With r2SCAN meta-GGA, we obtain for TiCu5Sn2 (space group P4/mmm) a number of 5p electrons per tin atom in filled states of 3.5 and an occupied Sn 5p band center relative to the Fermi level of -4.10 eV.

Calculations on GaVF4 (space group C2/c) with r²SCAN+U yield a hole eff. mass (5° from c) of 4.0 m_0, an effective mass of holes in the b direction of 4.4 m_0 and a valence-band hole effective mass at an angle of 5° to the reciprocal axis a* of 24 m_0.

Calculations on La4N3F (space group Cmmm) with r2SCAN meta-GGA yield a Drude plasma energy ħΩ_p of 4.22 eV, a √⟨v_F²⟩ of 6.19 ×10⁵ m/s, a ρ·λ of 17.8 ×10⁻¹⁶ Ω m², a lowest free-carrier plasma energy of 3.92 eV, a largest principal value of ω_p of 4.51 eV and a ρλ product along the best axis of 15.8 ×10⁻¹⁶ Ω m².

With r²SCAN+rVV10, we obtain for C14H12CdN6O6 (space group P21/c) a m_e* (DOS) of 8.9 m_0, an electron effective density of states (Nc) at 300 K of 6.7e+20 cm⁻³, an energy difference between the first and second conduction bands of 0.00 eV, a hole effective mass of 8.4 m_0, an effective hole mass for density of states calculations of 11 m_0 and an effective density of states in the valence band at 300 K of 8.8e+20 cm⁻³.

Calculations on UP2O7 (space group P1) with r²SCAN+U yield a splitting between the top valence band and the next same-spin band of 0.07 eV and an absolute VBM↑–VBM↓ separation of 0.09 eV.

With r2SCAN meta-GGA, we obtain for Eu3Lu2Sb3O14 (space group R-3m) a calculated bandgap energy of 0.00 eV.

With r2SCAN meta-GGA, we obtain for Co13Ni16 (space group I-43m) a nearest-neighbour spacing d(Co–Co) of 2.22 Å, a d_NN(Co–Ni) of 2.30 Å and a nearest-neighbour spacing d(Ni–Ni) of 2.46 Å.

Calculations on CsTiSnCl6 (space group C2) with r²SCAN+U+rVV10 yield an E_above_hull of 62 meV per atom, a calculated density of 2.95 g/cm^3 and a formation enthalpy with spin-orbit coupling of -1.725 eV/atom.

With r2SCAN meta-GGA, we obtain for Ta12Sn3As (space group Pmmm) a number of 5d electrons per tantalum atom in filled states of 4.1, an occupied Ta 5d band center relative to the Fermi level of -1.96 eV, a number of 5s electrons per tin atom in filled states of 1.2, an occupied Sn 5s band center relative to the Fermi level of -8.69 eV, a number of 5p electrons per tin atom in filled states of 3.0 and an occupied Sn 5p band center relative to the Fermi level of -3.63 eV.

Calculations on FeRhS4 (space group P21/c) with HSE06 hybrid DFT yield a magnitude of the largest Rh magnetic moment within atomic spheres of 0.50 μ_B and a magnitude of the largest Fe magnetic moment within atomic spheres of 0.19 μ_B.

With HSE06 hybrid DFT, we obtain for potassium tetrafluoroferrate(III) (space group Pnma) a calculated bandgap energy of 4.93 eV.

Calculations on BaMnSn2Se4 (space group Cmcm) with r²SCAN+rVV10 yield a second-order elastic constant C44 of 3.3 GPa, a second-order elastic constant C55 of 20.8 GPa and a second-order elastic constant C66 of 34.2 GPa.

Calculations on the 193Ir Mössbauer spectrum of La3Ir3Zn2 (space group Cmcm) with r2SCAN meta-GGA yield a mean isomer shift δ with respect to metallic iridium of 1.78 mm/s.

Calculations on calcium metavanadate (space group C222) with r2SCAN meta-GGA yield an E_above_hull of 40 meV per atom, an atomisation energy per atom of 5.94 eV/atom and a calculated density of 3.22 g/cm^3.

Calculations on Li10Zn4O9 (space group P42/nmc) with r2SCAN meta-GGA yield a second-order elastic constant C11 of 194 GPa, a second-order elastic constant C12 of 57.3 GPa, a second-order elastic constant C13 of 68.4 GPa, a second-order elastic constant C33 of 178 GPa, a second-order elastic constant C44 of 70.2 GPa and a second-order elastic constant C66 of 50.0 GPa.

With r²SCAN shifted to the HSE06 gap, we obtain for KNa3WO5 (space group C2/m) a RI at 589 nm (along b) of 1.73, a refractive index along c* at a wavelength of 589 nm of 1.75 and a real part of the refractive index for E ∥ a at 589 nm of 1.86.